First-principles data

Σ73 (11 5 0)[001] symmetric tilt grain boundary in bcc W by r2SCAN meta-GGA (remark: this method missed its lab check) → grain boundary formation energy 3.051 J m-2, excess volume normalized by grain boundary area 0.36 Å
the Σ59 (553)[1-10] symmetric tilt grain boundary in fcc Au by r2SCAN meta-GGA (remark: this method missed its lab check) → GBE 0.349 J m-2, area-normalised excess volume 0.35 Å
Σ11 [1$\bar{1}$0] (995)_1/($\bar{3}$ $\bar{3}$ 13)_2 asymmetric tilt boundary in an fcc Al bicrystal by RPBE (remark: the same calculation in r2SCAN missed its lab check; a lower structure may exist) → grain boundary formation energy 0.384 J m-2
Σ3 (11-1)/(-1-15)[1-10] asymmetric tilt grain boundary in rock-salt TiN by r2SCAN meta-GGA (remark: not checked against measurements; a lower structure may exist) → GBE 2.471 J m-2, area-normalised excess volume 0.65 Å
(221) TB in monoclinic HfO$_{2}$ by r2SCAN meta-GGA (remark: not checked against measurements) → grain boundary formation energy 1.711 J m-2, excess volume normalized by grain boundary area 0.28 Å
Σ5 (210)[001] symmetric tilt grain boundary in rock-salt TiC by r2SCAN meta-GGA (remark: not checked against measurements) → GBE 2.34 J m-2, area-normalised excess volume 0.08 Å
the asymmetric 21.8° grain boundary (1 -5 3)/(1 -17 5) (Σ21) in fcc Ir by RPBE (remark: not checked against measurements) → GBE 1.57 J m-2
the Σ73 (661)[1-10] symmetric tilt grain boundary in fcc Cu by r2SCAN meta-GGA (remark: this method missed its lab check; may include another fault beside the boundary) → GBE 0.697 J m-2, area-normalised excess volume 0.21 Å